First-principles data

crystal, space group, method, calculated band-gap energy [eV]
D022 MoNi3, I4/mmm, BLYP, 0.00